With r²SCAN+rVV10, we obtain for a Si atom (bonded to 3 H and N; Si-N 1.75 Å; one of 2 alike) of intact adsorbed trisilylamine on fluorinated monoclinic HfO2(-111), with 18.3 F per nm² (coverage 0.76 per nm²) (remark: the surface is metastable, as it has a lower form; a bond of the surface opens) a shortest bond length Si-H of 1.48 Å, a longest bond length Si-H of 1.49 Å and a height above the adsorbate-free surface's top heavy atom of 2.4 Å.

Calculations on a Si atom (bonded to 3 H and Cl, and to Ti of the surface) of intact adsorbed SiH3Cl on bare C54-TiSi2(001) (coverage 0.64 per nm²) with r²SCAN+rVV10 (remark: the thin slab distorts; the surface is metastable, as it has a lower form; at best metastable, as a reacted form is lower) yield a shortest bond length Si-H of 1.49 Å, a longest bond length Si-H of 1.72 Å, a bond length Si-Cl of 2.12 Å, a bond length Si-Ti (to the surface) of 2.60 Å and a height above the adsorbate-free surface's top heavy atom of 2.0 Å.

Calculations on a Si atom (in SiH2; bonded to 2 H, and to N of the surface) of reacted SiH3Cl (split into SiH2 (on N and Ta), H (on Ta) and Cl (on Ta)) on bare cubic TaN(100), distorted (coverage 0.65 per nm²) with r²SCAN+rVV10 (remark: the thin slab distorts; the surface is metastable, as it has a lower form; other products may be lower) yield a shortest bond length Si-H of 1.69 Å, a longest bond length Si-H of 1.70 Å, a bond length Si-N (to the surface) of 1.79 Å and a height above the adsorbate-free surface's top heavy atom of 1.9 Å.